## GeYSbTe4, ultrathin sheet
r2SCAN results
remark: doubtful
VBM depth below vacuum: 6.3 eV

## SnZnTe2, ultrathin sheet, under an in-plane biaxial strain of -1.5%
PBE results
remark: doubtful
VBM depth below vacuum: 5.6 eV

## ordered TiS1.5Se0.5, ultrathin sheet
revPBE results
VBM depth below vacuum: 6.1 eV

## lithium tetraiodoaluminate, ultrathin sheet
PBE results
VBM depth below vacuum: 5.8 eV

## PbSe, sheet
rSCAN results
VBM depth below vacuum: 4.7 eV

## Ga4Te2SeS, sheet, +2% uniaxial strain along a shortest lattice vector
PBEsol results
remark: doubtful
VBM depth below vacuum: 5.6 eV

## ScGe2SbS5, sheet, -2% uniaxial strain along a shortest lattice vector
r2SCAN results
remark: doubtful
VBM depth below vacuum: 6.6 eV

## lead(II) oxide, ultrathin sheet, at the lattice parameters of SnO
HSE06 results
VBM depth below vacuum: 5.4 eV

## SnCdSSe, ultrathin sheet, under an in-plane biaxial strain of +0.8%
PBEsol results
VBM depth below vacuum: 4.5 eV

## PtSSe, ultrathin sheet, under an in-plane biaxial strain of -3%
r2SCAN results
VBM depth below vacuum: 6.0 eV

## ordered As2Se1.5S1.5, ultrathin sheet
PBE0@PBE results
remark: doubtful
VBM depth below vacuum: 6.2 eV

## ordered InSe0.5S0.5, ultrathin sheet
WC results
remark: doubtful
VBM depth below vacuum: 6.3 eV

## WTeSe, ultrathin sheet
PBEsol results
remark: doubtful
VBM depth below vacuum: 4.7 eV

## Bi, sheet
LDA results
VBM depth below vacuum: 4.4 eV

## GeSb2Se2Te2, ultrathin sheet
LDA results
remark: doubtful
VBM depth below vacuum: 5.8 eV

## Hf4N4Cl3Br, sheet
PBE results
remark: doubtful
VBM depth below vacuum: 6.2 eV

## GeBi2Te4, sheet, +2% uniaxial strain along a shortest lattice vector, other dimensions held
PBEsol results
VBM depth below vacuum: 5.2 eV

## ordered Mo0.5W0.5S2, ultrathin sheet, +4.5% in-plane uniaxial strain perpendicular to the shortest lattice vector
RPBE results
VBM depth below vacuum: 5.6 eV

## SnPbSSe, ultrathin sheet
SCAN results
remark: doubtful
VBM depth below vacuum: 3.7 eV

## Ge2PBr, sheet, -1.2% biaxial strain in its plane
r2SCAN results
VBM depth below vacuum: 5.7 eV

## germanium diiodide, ultrathin sheet
r2SCAN results
VBM depth below vacuum: 6.1 eV

## PbPS3, ultrathin sheet, under an in-plane biaxial strain of +4%
PBEsol results
VBM depth below vacuum: 6.2 eV

## W2S3Se, sheet
PBE results
remark: doubtful
VBM depth below vacuum: 5.6 eV

## Hf2TiSnS8, ultrathin sheet
PBEsol results
VBM depth below vacuum: 6.3 eV

## ordered GaSe0.5S0.5, ultrathin sheet
r2SCAN results
VBM depth below vacuum: 6.3 eV

## GaSe, sheet
LDA results
VBM depth below vacuum: 5.5 eV

## molybdenum diselenide, ultrathin sheet
HSE06@PBE results
VBM depth below vacuum: 5.4 eV

## antimony trisulfide, ultrathin sheet, εyy = +2%, other strain components zero, y in-plane and ⊥ shortest lattice vector
LDA results
VBM depth below vacuum: 5.6 eV

## GeS, sheet
HSE06@PBE results
VBM depth below vacuum: 4.6 eV

## zirconium diselenide, ultrathin sheet
r2SCAN results
VBM depth below vacuum: 6.0 eV

## bismuth telluride, ultrathin sheet
r2SCAN results
VBM depth below vacuum: 5.7 eV

## SnSeS, ultrathin sheet
PBEsol results
VBM depth below vacuum: 6.3 eV